DFT results

DD-r2SCANH with spin-orbit coupling predicts that Y₄Al₂O₉ in P2₁/c, No. 14 has an excess of the smallest direct bandgap over the fundamental bandgap at the DD-r2SCANH level of 0.06 eV.

r2SCAN predicts that a neutral Ti monovacancy in KTiON in Pbca, No. 61 (μ_Ti at the Ti-rich limit) has an E_form of 7.8 eV.

r2SCAN gives Na7Y2(P3O10)(P2O7)2 in P2/c a bulk modulus B of 49 GPa.

r2SCAN gives LaZn₃As₃ in Cm, No. 8 an E_f of -0.7 eV per atom.

HSE06 predicts that SrLaZnNbO₆ in P2₁, No. 4 has a calculated energy gap of 5.1 eV.

HSE06 predicts that H₂SiCO in P6̄2m, No. 189 has a calculated lowest direct bandgap of 5.72 eV.

r2SCAN gives Na₂MgO₂ in Immm, No. 71 an E_f of -1.8 eV per atom.

r2SCANh gives ZnSi3C2N2 in Pmn21 a calculated energy gap of 2.8 eV.